Computed values

| crystal | functional | remark | thermochemical threshold Eth(0 K) [eV] |
|---|---|---|---|
| gas-phase dissociative electron attachment e⁻ + Ru(allyl)Cl(CO)2 → Ru(allyl)(CO)2⁻ + Cl | B2GP-PLYP-D3(BJ)//ωB97X-D3(BJ) | not checked against measurements | 0.97 |